Calculated properties

* gas-phase dissociative attachment (e + Sc(OH)3 → OH + Sc(OH)2⁻): B2GP-PLYP-D3(BJ)//ωB97X-D3(BJ) (remark: not checked against measurements) thermodynamic threshold energy at 0 K 4.82 eV
* dissociative electron ionisation of an isolated CH2FCF3 molecule into CF3⁺, neutral CH2F and 2 outgoing electrons, parent molecule: 1,1,1,2-tetrafluoroethane: PBE0-D3(BJ)//ωB97X-D3(BJ) thermodynamic threshold energy at 0 K 13.04 eV
* process e⁻ + Ca(O2CH)2 → Ca(O2CH) + O2CH⁻ (dissociative attachment, gas phase): PBE0-D3(BJ)//ωB97X-D3(BJ) (remark: not checked against measurements) thermodynamic threshold energy at 0 K 2.23 eV
* process e⁻ + TeBr(NH2) → TeBr + NH2⁻ (dissociative attachment, gas phase): CCSD(T)//ωB97X-D3(BJ) (remark: not checked against measurements) thermodynamic threshold energy at 0 K 1.57 eV